Computed values

r²SCAN+rVV10 run on In7SnCAs7S32 [P1], (010) surface finished: surface energy = 0.4 J/m²
r2SCAN run on Mo4NiGe3 [I4/mcm], (112) surface, no spin finished: surface energy = 1.9 J/m²